Crystal; Case; Theory; Remark; BE(Mo 3d5/2) relative to the Fermi edge with single-line experimental calibration [eV]; Molybdenum 3d5/2 core-electron binding energy shift (ΔCEBE) from the same level in the substrate [eV]
clean Mo(110) surface; "surface Mo atom (bonded to 10 Mo, and to F of the adsorbate; level with the adsorbate-free surface's top heavy atom; one of 4 alike) beside reacted F2 (split into 2 × F (on Mo)), adsorption density 0.89 nm⁻²"; PBEsol ΔSCF on r²SCAN+rVV10 geometries; "its lab check passed, but had no case like this; other products may be lower"; 227.86; -0.04